{"formula": "Σ5 (310)[001] symmetric tilt grain boundary in bcc Nb", "xc": "r²SCAN + Landauer transport", "remark": "this method missed its lab check", "ASR (area-specific resistance) [fΩ m²]": 0.532, "mean electron reflection probability [%]": 50.6, "Landauer conductance per unit cross-sectional area [×10¹⁵ S/m²]": 0.9507}
{"formula": "the reaction Si(CH3)3* → Si(CH3)2* + CH3* on Ir(111)", "xc": "harmonic transition-state theory on rev-vdW-DF2", "remark": "this method missed its lab check on barriers", "log10(kf/s⁻¹) at 200 °C": 9.9, "log10(kf/s⁻¹) at 300 °C": 10.4, "log10(kf/s⁻¹) at 400 °C": 10.7, "log10(k_rev/s⁻¹) at 300 °C, per site at unit coverages": 5.0}